{"compound": "potassium silver fluoride KAgF₅", "space_group": "C2/m, No. 12", "method": "r2SCAN", "visible light transmittance of a 10 nm film [%]": 80}
{"compound": "Ba-Ag-Bi compound BaAg₆Bi₂", "space_group": "P4/mmm, No. 123", "method": "r2SCAN+rVV10", "visible light transmittance of a 10 nm film [%]": 35}
{"compound": "strontium palladium arsenide SrPd₂As₂", "space_group": "I4/mmm, No. 139", "method": "r2SCAN", "visible light transmittance of a 10 nm film [%]": 39}
{"compound": "Ba-Sn-Bi compound BaSnBi", "space_group": "Cmcm, No. 63", "method": "r2SCAN+rVV10", "visible light transmittance of a 10 nm film [%]": 22}